Calculated properties

Al1 Ge1 Ni4 Ti2 (space group P4/mmm, tetragonal) / DFT-r2SCAN / shear modulus 49 GPa / Young modulus 136 GPa
Bi1 Ge3 Th4 (space group Pmmm, orthorhombic) / r2SCAN+rVV10 / shear modulus 49 GPa / Young modulus 125 GPa
As1 Cd1 In1 Te1 (space group Pmn2_1, orthorhombic) / DFT-r2SCAN / shear modulus 20 GPa / Young modulus 53 GPa
Cu7 Ni5 (space group Cmmm, orthorhombic) / DFT-r2SCAN / shear modulus 72 GPa / Young modulus 192 GPa